Task: estimate the r2SCAN-D4//ωB97X-D3(BJ) result for the IrOBr3⁻ + Br dissociation channel of electron attachment to an isolated IrOBr4 molecule (remark: not checked against measurements).
Answer: thermochemical threshold energy at 0 K -2.09 eV

Q: What does ωB97M-V//ωB97X-D3(BJ) give for the gas-phase dissociative ionization e⁻ + SiMe2(NH2) → SiMe2 + NH2⁺ + 2 e⁻ (remark: not checked against measurements)?
A: The thermochemical threshold energy at 0 K is 14.43 eV.

Task: estimate the B2GP-PLYP-D3(BJ)//ωB97X-D3(BJ) result for the gas-phase dissociative ionization e⁻ + SnEt4 → SnEt3⁺ + C2H5 + 2 e⁻ (remark: not checked against measurements).
Answer: thermochemical threshold energy at 0 K 8.81 eV

Q: What does CCSD(T)//ωB97X-D3(BJ) give for the gas-phase dissociative ionization e⁻ + 1,3-C4H6 → CH2CHCCH2⁺ + H + 2 e⁻ (parent molecule: 1,3-butadiene)?
A: The thermochemical threshold energy at 0 K is 11.84 eV.